Calculated properties

* GeS2Se6Sn3 [P3m1, #156]: optPBE-vdW volume 26 Å³ per atom